First-principles data

With r²SCAN+rVV10, we obtain for Ba2ZnCoO2Te2 (P3m1) a calculated electronic band gap of 1.08 eV.

Calculations on GaYLa2O (P4/mmm, no. 123) with DFT-r2SCAN yield a volume per atom of 23.8 Å³/atom.